DFT results

r2SCAN meta-GGA gives a (0001)-oriented magnesium boronitride surface [P63/m] (8.9 Å thick) an electron affinity χ of 2.58 eV.